First-principles data

Within DD-PBE0 on HSE06 geometries, a Pt dopant on a Ti site (PtTi) in rutile (titanium dioxide) (charge +2, spin 1, about C1 symmetry, nucleus: Ti with 6 O at 1.81 to 2.14 Å, 2.14 Å from the atom with the most spin, mean of 2 alike) is found to have a net spin within the atom's Voronoi cell of -0.013 electrons.
Within hybrid DFT (HSE06), the Se–H complex (Se_As–H_i) in ZB gallium arsenide (charge +1, spin 1/2, about C3v symmetry, nucleus: Ga with 4 As at 2.44 to 2.45 Å, 6.82 Å from the atom with the most spin, mean of 3 alike) (remark: this charge is never the stable one) is found to have a net spin within the atom's Voronoi cell of 0.012 electrons, a s-orbital spin population in the atom's PAW sphere of 0.003 electrons, a net p-electron spin within the atom's projector augmented-wave sphere of 0.006 electrons and an integrated d spin density inside the atomic PAW sphere of 0.002 electrons.